columbite-type CdV2O6 | r2SCAN+U | net magnetic moment μ: 0.0 μB/atom
ScHfZnGa3Al10 (P4mm) | PBEsol | net magnetic moment μ: 0.0 μB/atom
zinc manganese fluoride (Zn2MnF6) (No. 12) | r2SCANh (remark: the magnetic order is undecided) | net magnetic moment μ: 0.0 μB/atom
ordered PbHf0.25Ti0.75O3 (No. 107) | r²SCAN | net magnetic moment μ: 0.0 μB/atom
ordered CdSe1.5S0.5 (No. 8) | r2SCAN+rVV10 | net magnetic moment μ: 0.0 μB/atom
LiNbO3-type FeInO3 (R3c) | r2SCAN+U | net magnetic moment μ: 0.0 μB/atom
Y4SiSe3 (No. 166) | PBEsol | net magnetic moment μ: 0.0 μB/atom
cadmium antimonide (CdSb2) (No. 98) | r²SCAN | net magnetic moment μ: 0.0 μB/atom